Task: estimate the RPBE//r2SCAN+rVV10 result for the removal of one surface atom as SiF2(g) on silicon (100)-(2×1) with a single hydrogen on each dimer atom, after adsorbing 3.4 HF per square nanometre (surface area of 1.18 nm² per cell) (remark: not checked against measurements; a rebuilt layer, which a real surface needn't reach; an upper bound).
Answer: energy required for removal at the least strongly held site found, any ligands being taken from the surface 1.50 eV

Q: What does rev-vdW-DF2//r2SCAN+rVV10 give for the removal of one surface atom as Cu(g) on Cu(110) surface carrying 11.2 adsorbed bromine atoms per nm², with no termination before adsorption (surface area of 0.72 nm² per cell) (remark: not checked against measurements; a rebuilt layer, which a real surface needn't reach; an upper bound)?
A: The energy required for removal at the least strongly held site found, any ligands being taken from the surface is 3.73 eV.

Task: estimate the rev-vdW-DF2//r2SCAN+rVV10 result for the removal of one surface atom as AlCl3(g) on Al(100) surface carrying 3.1 adsorbed chlorine atoms per nm², with no termination before adsorption (surface area of 1.27 nm² per cell) (remark: not checked against measurements; a rebuilt layer, which a real surface needn't reach; an upper bound).
Answer: energy required for removal at the least strongly held site found, any ligands being taken from the surface 1.55 eV